First-principles data

Formula  Space group  Theory  Remark  Result  lab value
SnBiAs  C2/m  r²SCAN+rVV10  -  real part of the relative permittivity at 633 nm 7.3; imaginary part of the dielectric function at 633 nm 23  -
K3SmGa3B12S12I  P6322  r2SCAN  -  nearest-neighbour B–B distance 1.76 Å; first-neighbor distance r(B–S) 1.85 Å; first-neighbor distance r(Ga–S) 2.24 Å; first-neighbor distance r(Sm–S) 2.84 Å; first-neighbor distance r(K–S) 3.28 Å; first-neighbor distance r(K–I) 3.66 Å  -
Cs4Mn2PdF12  I41/amd, tetragonal  r²SCAN+U  -  net magnetic moment μ 0.00 Bohr magnetons per atom  -
Ni7(TeO3)6Cl2  R-3  r²SCAN+U  -  ab-plane effective electron mass 5.5 m₀; effective electron mass in the c direction 8.7 m₀  -
BiSc(BO3)2  R-3, rhombohedral  r2SCAN  -  magnitude of C_Q(Sc) 7.38 MHz; maximum scandium nuclear quadrupole resonance (NQR) frequency 1.58 MHz; main component V_zz of the EFG tensor at B 3.16 ×10²¹ V/m²; electric field gradient asymmetry η at the boron nucleus 0.00; magnitude of C_Q(B) 3.10 MHz; maximum boron nuclear quadrupole resonance (NQR) frequency 1.55 MHz  -
Li2ScNpCl8  P2/m, monoclinic  r²SCAN+rVV10 shifted to the HSE06 gap  -  real part of the refractive index at 589 nm with the electric field 37° off the a axis 1.79; refractive index at 589 nm at 39° to the c axis 1.87; b-axis refractive index at 589 nm 1.95  -
Ba3Si5  Cmcm, orthorhombic  r2SCAN  -  elastic modulus c44 25.1 GPa; elastic modulus c55 30.5 GPa; elastic modulus c66 23.3 GPa  -
CsRbK2I4  P2/m, monoclinic  r²SCAN+rVV10  -  average Bader volume per Cs atom 40.9 Å³; average Bader volume per Rb atom 31.4 Å³; average Bader volume per K atom 23.4 Å³; average Bader volume per I atom 63.8 Å³  -
Mg2NbRh4In  P4/mmm, tetragonal  r2SCAN  -  unscreened Drude plasma energy 3.43 eV; unscreened plasma energy (minimum over polarisation directions) 3.14 eV; lowest plasmon energy 14.87 eV; solar absorptivity of the opaque material 45 %; luminous transmittance of a 10 nm thick film 18 %; width of the hyperbolic frequency range 0.00 eV  -
C12H12N10NiO4S2  P-1, triclinic  r²SCAN+rVV10  -  local magnetic moment on Ni 1.67 μ_B  -
Na3NiMn3S8  R-3m, rhombohedral  r2SCAN  -  main component V_zz of the EFG tensor at Na -0.67 ×10²¹ V/m²; electric field gradient asymmetry η at the sodium nucleus 0.14; magnitude of C_Q(Na) 1.69 MHz; maximum sodium nuclear quadrupole resonance (NQR) frequency 0.848 MHz; main component V_zz of the EFG tensor at Ni 3.24 ×10²¹ V/m²; electric field gradient asymmetry η at the nickel nucleus 0.25  -
TlClO3  R3m, rhombohedral  r2SCAN  -  E_hull 174 meV per atom; energy of cohesion 2.72 eV/atom; mass density 5.59 g/cm^3; formation energy with SOC -0.300 eV/atom  density 5.5 g/cm³ (trigonal); TlClO3 (phase not stated): formation enthalpy -134 kJ/mol, or -0.278 eV/atom (298 K)
AgBi2S4  Fd-3m  r²SCAN+rVV10  metallic, and in good metals electrons carry most of the heat  ratio of bulk modulus to shear modulus 5.12; speed of sound (longitudinal) 3.63 km s⁻¹; v_t 1.43 km s⁻¹; mean acoustic wave velocity 1.62 km s⁻¹; Debye temperature θ_D 164 K; minimum lattice thermal conductivity 0.42 W/m-K  -
Rh3Zn2Sn  P-3m1, trigonal  r2SCAN  -  lightness in the CIE L*a*b* color space 77; colour parameter a* -3; color parameter b* 4; C*_ab 5  -
La2NpTaN6  P21/c, monoclinic  r2SCAN  -  average Bader volume per La atom 18.4 Å³; average Bader volume per Np atom 13.5 Å³; average Bader volume per Ta atom 9.8 Å³; average Bader volume per N atom 13.1 Å³  -
Sc2BiN  P4/nmm, tetragonal  r2SCAN  -  average Bader volume per Sc atom 11.0 Å³; average Bader volume per Bi atom 40.9 Å³; average Bader volume per N atom 14.8 Å³  -
Tl2CeAg2Se4  C2/m, monoclinic  r²SCAN+rVV10 shifted to the HSE06 gap  -  computed absorption onset energy minus bandgap 0.41 eV; direct-transition absorption onset at α = 10 × 10⁴ cm⁻¹ 2.09 eV; direct-transition absorption coefficient α(589 nm) 11 per μm; theoretical maximum power conversion efficiency of a 0.5 μm thick solar cell from direct absorption 19.3 %  -
Tl3PO4  P63, hexagonal  r2SCAN  -  average net Bader charge per Tl atom 0.74 e; average net Bader charge per P atom 3.84 e; average net Bader charge per O atom -1.51 e  -
NaLiUS3  P21/m, monoclinic  r2SCAN  -  spacing between the uppermost valence band and the next one of like spin 0.03 eV  -
Pd4Cu5  I4/mmm, tetragonal  r2SCAN  -  unscreened Drude plasma energy 6.02 eV; unscreened plasma energy (minimum over polarisation directions) 5.88 eV; localized surface plasmon resonance quality factor −ε_1/ε_2 at 633 nm 0.66; solar absorptivity of the opaque material 33 %; luminous transmittance of a 10 nm thick film 30 %; width of the hyperbolic frequency range 0.00 eV  -
MgO  Ibam  r2SCAN  -  DOS effective mass m_d* of the conduction band 0.41 m₀; conduction band effective density of states N_c at 300 K 6.6e+18 cm⁻³; energy separation to the next conduction band 2.96 eV; m_h 1.1 m₀; m_h* (DOS) 1.3 m₀; effective density of states for holes at T = 300 K 3.9e+19 cm⁻³  -
BaSr2SnS4  Imma, orthorhombic  r²SCAN+rVV10  -  computed band gap 2.23 eV  -
C24H30Ho2O18P6  P-1  r²SCAN+rVV10  -  elastic modulus c24 -1.2 GPa; elastic modulus c25 3.0 GPa; elastic modulus c26 3.3 GPa; elastic modulus c34 -12.9 GPa; elastic modulus c35 -6.9 GPa; elastic modulus c36 -0.8 GPa  -
La6BiAs2P3  C2/m, monoclinic  HSE06  -  computed E_gap with SO coupling 0.00 eV  -